Computed values

When NdCu2Ge2(112) surface (I4/mmm) is calculated with DFT (r2SCAN), the surface energy per unit area is 1.29 J/m^2.

We ran Boltzmann equation in r2SCAN, with Hg's mass set to 112.4 on ordered Mg0.5Hg0.5Se (I-42d) (temperature: 300, mass of: Hg, mass: 112.4) and found that its r2SCAN Boltzmann-transport lattice thermal conductivity κ_lat at 300 K, averaged over x, y and z, with the mass of one element artificially changed is 1.03 W/(m·K), its r2SCAN Boltzmann-transport lattice thermal conductivity κl along the best-conducting direction at 300 K after mass substitution on one element is 1.12 W/(m·K), its lowest directional κL at 300 K (r2SCAN, phonon BTE, mass of one element altered) is 0.98 W/(m·K), its ratio of κph along the most conductive direction to that along the least conductive at 300 K with one element assigned a different mass (Boltzmann transport, r²SCAN meta-GGA) is 1.14, its orientationally averaged lattice thermal conductivity κl at 300 K with monoisotopic elements and mass substitution on one species (Peierls–Boltzmann equation, r2SCAN) is 1.04 W/(m·K) and its r²SCAN BTE mode-averaged phonon linewidth normalized by frequency at 300 K with mass substitution on one element is 4.52 %.

We ran the Boltzmann equation for a metal (r2SCAN, scaled by Ziman's formula, with PBEsol's spin-orbit correction) on LaPtGe (I4_1md) and found that its Ziman resistivity ρe-ph at T = 77 K (r²SCAN plus SOC correction, if any) is 24.75 uOhm cm.

We ran r2SCAN+rVV10 on Rb3Au3P2 (R-3m) and found that its shear modulus μ is 10 GPa and its E is 26 GPa.